Computed values

Compound, Symmetry, Method, Energy of mixing from Ba2SrIn2As4 and Ba2SrIn2P4 in the C2/m structure [meV/atom]
In2SrBa2As3P, "Cm, No. 8", PBEsol, 4.410